DFT results

Crystal	Space group	Case	Method	Remark	Result	lab value
PtPdGeSi	Pmn21	(100) surface, 7.2 Å film	PBEsol	-	WF 4.8 eV	-
H₁₂CrN₄Cl₂I	C2/m	-	r2SCAN	-	max. atomic spin moment m_s 2.931 μ_B	-
In₃GaSe₃S	P3m1	Si_Ga defect, 1 of 4 replaced	LDA	doubtful: it includes the strain energy of another functional's geometry	substitutional energy 1.6 eV	-
Ga₂TeSe	P6₃mc	2D sheet, 2-layer slab	HSE06@PBE	doubtful	ionization potential 5.2 eV	-
TaTi3Si4	Pmmm	Al substituting for Si (site 1 of 2), 1 in 16	PBEsol	-	substitutional energy 0.4 eV	-
BiSb3Se3Te3	P1	Cd substituting for Sb (next to 2 Se and 4 Te), 1 in 9	PBE+D3(BJ)	-	calculated largest energy gap near the Fermi level 0.451 eV; calculated occupied-unoccupied gap 0.000 eV	-
Ge2SSe	P21/m	-	rVV10	doubtful	electron effective mass 0.26 m₀	-
HfTiV₂O₈	Cmm2	-	PBEsol	-	cell length a 6.484 Å; b lattice parameter 6.546 Å; c 5.942 Å	-
HfZr4C2N3	Cm	neutral Zr vacancy (site 1 of 4), 30-atom cell, from the pure elements	r2SCAN	doubtful: it includes the strain energy of another functional's geometry	ΔE_f 5.2 eV	-
TaRu₂Al	P4/mmm	(110)-oriented surface, thickness t = 4.4 Å	r2SCAN	-	calculated band gap 0.0 eV	-
ThGaSi	I-4m2	neutral Si-on-Ga antisite, 30-atom cell, from the pure elements	PBEsol	-	ΔE_f -0.1 eV	-
Ge₆SiC	P3m1	(112̄0)-oriented surface, thickness t = 7.6 Å	PBEsol	-	DOS within ~0.2 eV of E_F 0.170 states/eV per atom	-
Ti2Ag	I4/mmm	-	EAM (force field)	-	average volume per atom 18 Å³ per atom	-
Sc₂SeTe₂	P6̄m2	(112̄0)-oriented surface, thickness t = 4.4 Å	PBEsol	-	ionization potential 5.0 eV	-
MoSSe	Pnma	2D sheet, 1 monolayer	LDA	-	calculated min. direct gap 1.584 eV	-
bcc iron	-	(001)-oriented surface, thickness t = 7.1 Å	PBEsol	-	net magnetic moment μ 2.7 Bohr magnetons per atom	-
BaAl₄	I4/mmm	(100)-oriented surface, thickness t = 9.0 Å	PBE	-	DOS within ~0.2 eV of E_F 0.480 states/eV per atom	-
Sn₂S₃Se	Imm2	I_Se defect, 1 of 4 replaced	PBE	-	substitutional energy 0.2 eV	-
Bi₃SbAs₂Se₃Te₆	-	2D sheet	LDA	doubtful: it includes the strain energy of another functional's geometry	enthalpy of mixing from the two-dimensional end members BiSbSeTe₂ and BiAsSeTe₂ of the same structure type 9.050 meV atom⁻¹	-
CdI2-type tin diselenide	-	2D sheet, 1 monolayer	PBE+D3(BJ)	-	calculated min. direct gap 1.110 eV	bulk SnSe2 (CdI2 type (C6), P-3m1): smallest direct gap 1.62 eV (direct transition, optical absorption)
SrCo2As2	I4/mmm	(101) surface, 3.7 Å film	r2SCAN	-	WF 4.5 eV	-
TaMoS4	P-6m2	neutral Ta vacancy, 24-atom cell	PBEsol	-	DOS within ~0.4 eV of E_F 0.274 states/eV per atom	-
Pb₄SnSe₅	R3̄m	(112̄0)-oriented surface, thickness t = 8.6 Å	PBEsol	-	mean nearest-neighbour distance 2.827 Å; separation of the film's two opposite outermost atomic planes 6.345 Å; minimum atomic pair distance r_min 2.749 Å	-
Li₂TaNbO₆	R3	-	r2SCAN	-	calculated band gap 4.1 eV	-